[r2SCAN+rVV10] LaPd4Bi4 in I4/m, #87: Fermi-level density of states = 0.49 per eV per atom
[r²SCAN] ZrPt2Au in I4/mmm, #139: Fermi-level density of states = 0.30 per eV per atom
[r²SCAN] U3Fe2C5 in I4/mmm, #139: Fermi-level density of states = 0.90 per eV per atom
[r²SCAN] MgHfNiRh in F-43m, #216: Fermi-level density of states = 0.61 per eV per atom
[r²SCAN] Sr2Au3ZnGe4 in P-4m2, #115: Fermi-level density of states = 0.33 per eV per atom
[r²SCAN] Mg6Sn5Bi in Immm, #71: Fermi-level density of states = 0.40 per eV per atom
[r²SCAN] LiBa5Nb4O15 in R-3m: Fermi-level density of states = 0.11 per eV per atom
[r²SCAN] Zr3Au4 in I4/mmm, #139: Fermi-level density of states = 0.43 per eV per atom
[r²SCAN] SrCuMn2Se4 in Cmcm, #63: Fermi-level density of states = 0.41 per eV per atom
[r²SCAN] La6MgAg5 in Immm, #71: Fermi-level density of states = 0.80 per eV per atom
[r²SCAN] SrIrSn2 in Cmcm, #63: Fermi-level density of states = 0.43 per eV per atom
[r²SCAN] CrNiAs in Pnma: Fermi-level density of states = 0.20 per eV per atom